DFT results

Formula  System  Theory  net spin within the atom's Voronoi cell [electrons]
elemental silicon-I  complex of an Ag substitutional and a H interstitial (Ag_Si–H_i), charge +1, spin 1/2, about C1 symmetry, nucleus: Si with 4 Si at 2.33 to 2.36 Å, 6.14 Å from the atom with the most spin  PBEsol on HSE06 geometries  0.032